Computed values

Ba2SrSn3O9 [No. 123], under biaxial strain of -3% in the (001) plane; GGA-PBEsol; (001) out-of-plane strain 1.902 %
ordered Zr0.5Ti0.5Si2 [No. 59], under biaxial strain of +2% in the (010) plane; SevenNet-0 (machine-learned potential); total energy per atom referenced to zero strain 5.664 meV/atom; mean in-plane stress σ∥ (positive = tensile) 2.894 GPa